Simulation summary

Formula & Case & Functional & Remark & NQCC C_Q for ¹⁷O [MHz] \\
\hline
amorphous InGaZnO4 & O atom (bonded to 2 In and 1 Ga; 3.43 Å from the defect) at an O vacancy holding one H (charge -1; as H on metal; the missing O was bonded to 2 Ga and 1 Zn; nearest metals In at 2.0 Å, In at 2.1 Å, In at 2.4 Å, Ga at 2.8 Å and Ga at 3.5 Å) & HSE06 on r²SCAN geometries & such values missed their lab check; a learned potential made the glass; it may ionize in a larger cell; metals trap two of the electrons, and in HSE06 such forms are almost never as stable as charge +1 & 5.75 \\